We ran r²SCAN+rVV10 on the band of the torsion of OH bonded to Si (mixed with the motion of the slab's own bonds; 7 modes per cell) on 4H-SiC(0001), with one OH on each top Si atom (1.0 nm² cell) (remark: an idealized termination; less sure, as it couples to atoms that were held) and found that its harmonic wavenumber (intensity-weighted mean) is 509 cm-1 and its harmonic wavenumber with D in place of H is 379 cm-1.